{"formula": "monoclinic SnPd₂SbBi₂", "sg": "Cm", "xc": "BEEF-vdW", "volume per atom [Å³/atom]": 26}
{"formula": "orthorhombic Mn₃Co₂Ni₇", "sg": "Pmmm", "case": "pressure: 4 GPa", "xc": "MEAM (force field)", "volume per atom [Å³/atom]": 11}